Calculated properties

| Crystal | Symmetry | Method | Remark | Enthalpy of mixing ΔH_mix from the Cm end members SnBi4S7 and SnAs4S7 [meV/atom] |
|---|---|---|---|---|
| SnBi3AsS7 | Cm | PET-MAD-S 1.6 (machine-learned potential) | doubtful: the cell and its end members may not have kept one structure | 12.39 |